DFT results

* bilayer of α-In2Se3 (fourfold side down) in AbBcA AcCbA stacking, stacking listed bottom to top, anions in uppercase: r2SCAN+rVV10 (remark: not checked against measurements; rough, as the gap is nearly or fully closed; a layer's own planes slip at some shifts, so it may keep its form only by symmetry) energy relative to AbBcA BaAcB stacking 95.00 meV per unit cell, perpendicular distance between facing atomic planes of neighbouring layers 3.893 Å, Δφ (electrostatic potential in vacuum, above minus below) -2480.4 mV